reaction Ru(EtCp)(dmpd)* + O* → Ru(EtCp)* + CH3C(CH2)CHC(CH3)CH2O* on Ru(0001) precovered with 7.5 O per nm², 1.59 nm² cell, dmpd: 2,4-dimethylpentadienyl | optB88-vdW//rev-vdW-DF2 (remark: the same calculation in rev-vdW-DF2 missed its lab check on clean surfaces' barriers; the barrier may be too low, as DFT didn't follow the whole path; the path may rise further; only an estimate, as no saddle converged) | activation barrier from reactants adsorbed at infinite separation: 3.12 eV
adsorbate-free Cu (111) facet, C atom (bonded to 2 H and 2 C; one of 4 alike) of intact adsorbed HexSH, adsorbate coverage of 0.67 per nm² | r²SCAN ΔSCF on r²SCAN+rVV10 geometries (remark: its lab check passed, but had no case like this) | C 1s binding energy (referenced to the Fermi level, calibrated to one measured line): 284.55 eV
germanium-I, In-P pair (In_Ge–P_Ge), at the measured lattice, charge 0, atom: P with 3 Ge at 2.39 Å and 1 In at 2.56 Å, part of the defect | r²SCAN ΔSCF (remark: such values missed their lab check, which had only other elements; one k-point can split like atoms by about 0.3 eV) | ΔEB(P 2p) relative to P_Ge (q = +1): -0.62 eV | initial-state P 2p binding-energy shift with respect to the P_Ge defect with charge +1: -0.68 eV | final-state relaxation contribution to the P 2p BE shift (reference: P on the Ge sublattice at charge +1): 0.06 eV
clean Si(001)-2×1, band of the symmetric C-H stretch of CH3 bonded to Ge (one mode per cell) at the reacting site after the step GeH3CH3(g) → GeH2CH3* + H* (at the two atoms of one dimer (bare Si and bare Si)), 2.4 nm² cell | PBEsol (remark: the product may have lower forms) | harmonic vibrational frequency: 2959 cm^-1
amorphous ZnSnO3, reaction Sn-O + NH3 → Sn-NH2 + H-O of one molecule with one Sn-O bond, at one 2.03 Å bond picked as typical, with the attacked Sn bonded to 6 O, and the leaving O to 1 Zn and 2 Sn at angles of 106° and 128° to the bond | rev-vdW-DF2 on r²SCAN+rVV10 geometries (remark: barely checked against measurements; a learned potential made the glass; other bonds change too; probably about 0.2 eV too low, to judge by coupled cluster on molecules; the search is unsure in glasses with a metal; the energy may include a settling of the glass; a higher saddle may lie on the way) | barrier height ΔE‡ relative to the infinitely separated molecule and glass: 2.66 eV
Hf0.5Zr0.5O2:Ce (Pca2₁, Ce on 6.25% of cation sites), (001) film, +3% biaxial strain, Hf15Zr15Ce2O64 SQS cell, homogeneous polarization switching with polar and spacer layers interchanged | HSE06 on r²SCAN+rVV10 geometries | calculated electronic band gap (at the transition state): 3.82 eV
m-Hf0.5Zr0.5O2 (001) slab in vacuum (P21/c, 6 cation layers), layer-ordered Hf/Zr, (2×1) surface cell, no adsorbates, 2 Ga on Hf sites with 1 O vacancy per 53 Å² cell, dopants in the middle layers | LDA on r²SCAN+rVV10 geometries (remark: not checked against measurements; the doped film is only metastable; its sign can depend on which middle layer the dopants took) | doping-induced shift in the vacuum-level offset (high-E_vac side minus low-E_vac side, as assigned before doping): -0.22 eV
amorphous In-Ga-Zn-O (In:Ga:Zn = 2:3:1), In atom (bonded to 5 O and 1 H; to 6 O without the defect; 2.31 Å from the defect) at an O vacancy holding one H (charge +1; as H on metal; the missing O was bonded to 2 In and 2 Ga; nearest metals Ga at 1.9 Å, In at 2.3 Å, Ga at 2.5 Å, In at 2.8 Å and Ga at 3.6 Å) | LAK on r²SCAN geometries (remark: such values missed their lab check, which had only other elements; a learned potential made the glass; the sign means little, as η is near 1) | ¹¹⁵In NQCC (C_Q): 168 MHz
aqueous-phase OH⁻ attack cleaving the Mo–N linkage of the MoO2(OH)-NHMoO2OH cluster representing an oxidized molybdenum nitride surface, 3 extra explicit H2O, [etchant] = 1 M, hydrolysis pathway | ωB97M-V/C-PCM//B3LYP-D4 (remark: this method missed its lab check; includes the metal's uptake of water; the metal may hold too few waters; forms with a further bridge, which can be much lower, were left out) | free energy of the pre-reaction complex with respect to the isolated reactants at 25 °C: -103.1 kJ/mol | Gibbs free energy of activation for Mo–N bond cleavage at 25 °C relative to the separated reactants: -108.4 kJ/mol | G_rel of the product complex (25 °C, reference: infinitely separated reactants): -171.8 kJ/mol
non-crystalline In-Zn oxide of metal composition In:Zn = 1:5, Zn atom (bonded to 3 O; to 4 O without the defect; 3.05 Å from the defect) at interstitial H (charge -1; as a hydroxyl; nearest metals Zn at 2.4 Å, Zn at 2.4 Å, Zn at 2.4 Å, Zn at 2.6 Å and Zn at 2.7 Å) | r2SCAN (remark: such values missed their lab check; a learned potential made the glass; metals trap two of the electrons, and in HSE06 such forms are almost never as stable as charge +1; includes a lasting rearrangement of the glass) | C_Q (e²qQ/h) of ⁶⁷Zn: -17.5 MHz | asymmetry ηQ of the quadrupole coupling tensor: 0.56
amorphous In-Ga oxide (In:Ga = 3:1), In atom (bonded to 5 O; 3.08 Å from the defect) at interstitial H (charge -1; as a hydroxyl; nearest metals Ga at 2.3 Å, In at 2.7 Å, In at 2.8 Å, In at 2.9 Å and In at 3.1 Å) | HSE06 on r²SCAN geometries (remark: such values missed their lab check, which had only other elements; a learned potential made the glass; metals trap two of the electrons, and in HSE06 such forms are almost never as stable as charge +1; includes a lasting rearrangement of the glass) | ¹¹⁵In NQCC (C_Q): -332 MHz
platinum (space group Fm-3m, no. 225), He hopping between interstitial positions, in a 1 bar helium atmosphere, treated as a dilute solid solution with no compound phases | RPBE + harmonic transition-state theory on rescaled r²SCAN geometries and vibrations (remark: not checked against measurements; run without spin, though r2SCAN would give the crystal moments; in at least one functional the barrier is too small to resolve; rough, as the barrier is comparable to kT) | log10 permeability in atoms/(m·s) at 100 °C: -51.7 | log10 permeability in atoms/(m·s) at 400 °C: -21.3 | log10 permeability in atoms/(m·s) at 800 °C: -7.2
reaction TiCpCl3* + SiH3* → TiCpCl2* + SiH3Cl* on Si-terminated C49-TiSi2(021) (axes a < c < b) | rev-vdW-DF2 (remark: this method puts whole depositions too far uphill; an adsorbed state has a lower form, perhaps behind a barrier; the surface itself rearranges) | reaction energy for separately adsorbed reactants and products: -0.65 eV
monoclinic hafnium(IV) oxide (space group P21/c, no. 14), Mg-Ta pair (Mg_Hf–Ta_Hf), ground-state structure at each charge state q | HSE06 (remark: the pair may not be bound; the supercell may bias an open shell's anisotropy; not checked against measurements) | minimum eigenvalue of the elastic dipole tensor P(q = -3), electron chemical potential at the VBM (positive for a defect that expands the host): -2.2 eV | intermediate principal value of the elastic dipole tensor (positive = expansive) for charge state -3, Fermi level at the VBM: 0.0 eV | maximum eigenvalue of the elastic dipole tensor Pij for q = -3 and EF = E_VBM (positive = expansive): 12.1 eV
bare (10-10)-oriented GaN surface, ordered monolayer of the sulfonic acid C6H6O3S (R-SO3H → RSO3* + H*, R = phenyl, H* on a surface anion), packing density 4.06 molecules/nm², 2 per supercell | rev-vdW-DF2 | mean count of surface attachment bonds: 1.5 per molecule | mean d(O_mol–Ga_surf): 1.95 Å
bare wurtzite ZnO(10-10), Si atom (in C4H12NSi; bonded to 2 H and N, and to O of the surface) of the adsorbed product of the step SiH2(NEt2)2 → SiH2(NEt2)* + NEt2*, coverage 0.75 per nm² | r²SCAN ΔSCF on r²SCAN+rVV10 geometries (remark: its lab check passed, but had no case like this; the product may have lower forms) | Si 2p3/2 binding energy (referenced to the vacuum level of the adsorbate-free surface, calibrated to one measured line): 106.92 eV
NH2/H-terminated AlN(10-10) (one NH2 on each top-layer Al, one H on each top-layer N), N atom (in C3H10AlN2O; bonded to H, N and Al; accepting an H bond from N) of the adsorbed product of the step N-AlMe(OiPr)* + N2H4 → N-Al(OiPr)(NHNH2)* + CH4 (earlier: AlMe2(OiPr) monomer binds at N-H and loses Me as CH4), adsorbate coverage of 1.08 per nm² | HSE06 ΔSCF on r²SCAN+rVV10 geometries (remark: not checked against measurements; the product may have lower forms) | N 1s binding energy shift relative to N bonded to 2 H and N in gas-phase N2H4: -3.21 eV
freestanding (110)-oriented rutile TiO2 (P42/mnm) film 6 cation layers thick, 2×1 cell, bare, 1 Zr_Ti per 38 Å² cell, dopants in the middle layers | r²SCAN+rVV10 (remark: not checked against measurements) | solution energy (taking up monoclinic ZrO2 and giving off rutile TiO2): 0.704 eV per Zr | absolute difference in vacuum-level step between the doped and undoped films: 0.21 eV
the reaction SiH2I2* → SiH2I* + I* on Co/Si-terminated CoSi(100) precovered with 1.9 (Cp) per nm², 1.56 nm² cell | rev-vdW-DF2 (remark: the barrier may be too high, as the path starts above the reactants' lowest state) | Si-I separation at the saddle point for the dissociating bond: 3.20 Å | imaginary frequency of the transition state (magnitude, rigid slab): 23 cm^-1 | net adsorbate charge at the transition state from Bader analysis: -0.39 e | E_ZPE(TS) − E_ZPE(IS): 0.00 eV
Hf solute at the Σ9(114)[1-10] STGB in bcc Mo, Γ = 1/0.84 atoms/nm² | RPBE (remark: the same calculation in r2SCAN missed its lab check) | minimum segregation energy over all sites, relative to a substitutional site in bulk Mo (negative if bound): -1.23 eV
amorphous-state HfOF2, reaction Hf* + 4 F* + 3 HI(g) → Hf vacancy + HfFI3(g) + 3 HF(g) at a top Hf atom (originally bonded to 6 F), 1.39 nm² surface cell | rev-vdW-DF2//r²SCAN+rVV10 (remark: r2SCAN+rVV10 missed its lab check on which materials etch; one site of one small amorphous model) | ΔE_rxn per atom removed (overall reaction): 3.34 eV
amorphous In-Ga-Zn oxide (In:Ga:Zn = 2:1:2), O atom (bonded to 2 In and 2 Zn; 2.96 Å from the defect) at an O vacancy holding one H (charge +1; as H on metal; the missing O was bonded to 1 Ga and 3 Zn; nearest metals Zn at 2.0 Å, Zn at 2.2 Å, Ga at 2.3 Å, Zn at 2.7 Å and Zn at 3.3 Å) | LAK on r²SCAN geometries (remark: such values missed their lab check; a learned potential made the glass) | ¹⁷O C_Q: 3.52 MHz
amorphous In-Ga-Zn-O (In:Ga:Zn = 3:1:2), O atom (neighbours Zn at 1.87 Å (which has 4 O), Ga at 1.97 Å (5 O), In at 2.13 Å (6 O), In at 2.34 Å (7 O)), pristine structure from quench run 6, 1 eV line broadening, absolute energy scale set by the measured peak of ZnO | r²SCAN with half a core hole (remark: such values missed their lab check; a learned potential made the glass) | oxygen K-edge XAS onset (0.25 Mb cross-section threshold): 532.18 eV | intensity-weighted mean energy of the O K-edge absorption (528–548 eV): 539.17 eV | O K-edge XANES peak energy (peak 1 of 3): 534.3 eV | energy position of oxygen K-edge XANES peak 2 of 3: 540.6 eV | O K-edge absorption peak energy (3rd of 3 peaks): 546.9 eV
formation of HCl and SiH3(OGeH3) from HOCl and SiH3(GeH3) in aqueous solution, 1 M undissociated species in pure water, implicit solvent only | ωB97M-V/C-PCM//B3LYP-D4 (remark: checked against only a few measurements) | ΔG_rxn at 25 °C: -342.4 kJ/mol
SrTiO3 (space group Pm-3m), cleavage on the (110) plane, cubic perovskite structure, a cut that shares one atomic plane's atoms between the two sides, with O outermost on both sides | r²SCAN+rVV10 on r²SCAN geometries (remark: not checked against measurements; in r2SCAN the structure is unstable, or nearly so, even before it's strained; may depend on the slab's thickness) | relaxed cleavage energy (sum over both faces, 1×1 cell): 2.97 J m⁻²
interstitial H near SiO2 on polar Al0.25Ga0.75N faces, 3.4 Å into the Al0.25Ga0.75N from interface 1, the metal face, (0001), of Al0.25Ga0.75N against SiO2, bonded to 1 N at charge +1, bonded to 2 Al + 1 Ga at charge -1 | TASK (remark: one site in one model; the H stays a proton, with its electrons on the stack's own atoms; its depth differs with its charge; the same calculation in HSE06 missed its lab check) | effective correlation energy U_eff at charge state 0: -1.76 eV
O_i close to the Si(001)–Si2N2O boundary, depth 0.6 Å in Si (interface 2), bonded to 2 Si in charge state 0 and to 2 Si in charge state -2 | HSE06 (remark: one site in one model; its rebonding leaves an atom further out short of a bond; the defect moves or rebonds away from this site) | net magnetic moment (spin only) in charge state -2: 0.00 μB | d(O–Si), shortest bond of the O atom, q = -2: 1.649 Å | q_IAO(O), charge state -2: -0.91 e
ordered Hf0.5Zr0.5O2 (space group Pc, no. 7), Ga-W pair (Ga_Hf–W_Hf), polar orthorhombic phase, Hf and Zr in alternate (001) planes, charge -2, spin 3/2, about C1 symmetry, nucleus: Zr with 7 O at 2.04 to 2.25 Å, 3.43 Å from the atom with the most spin | PBEsol on HSE06 geometries (remark: not checked against measurements; the sign means little, as η is near 1) | quadrupolar coupling constant of ⁹¹Zr: -15.3 MHz
Ni2Si (space group Pnma), Pd migration by the vacancy mechanism, on Ni's site, paired with a vacancy of Ni, axes b < a < c | RPBE on r²SCAN geometries (remark: not checked against measurements) | impurity–vacancy binding energy (positive if attractive): 0.13 eV
loss of cyclo[C(CH2)CHCHCHCH] from adsorbed Ir(cyclo[C(CH2)CHCHCHCH]), leaving adsorbed Ir and adsorbed cyclo[C(CH2)CHCHCHCH], on iridium(211) covered beforehand with 3.7 O per nm², surface cell area 1.09 nm² | RPBE//rev-vdW-DF2 (remark: this method puts whole depositions too far uphill) | reaction energy for separately adsorbed reactants and products: 0.95 eV
SiH2I2 adsorbed on Si-terminated TaSi2(10-12) precovered with 7.9 Br per nm², surface cell area 1.53 nm² | RPBE//rev-vdW-DF2 (remark: the same calculation in rev-vdW-DF2 missed its lab check on clean surfaces; the surface itself rearranges; an adsorbed state may be short-lived; it may split as it lands; the layer has a lower arrangement that the search missed; may include a further rebuilding of the surface) | adsorbate binding energy (negative = attractive): 0.23 eV
gas-phase ion-pair formation e⁻ + YCl2(OtBu) → YCl2⁻ + OtBu⁺ (rearranged) + e⁻ | PBE0-D3(BJ)//ωB97X-D3(BJ) (remark: not checked against measurements) | thermodynamic threshold energy at 0 K: 9.53 eV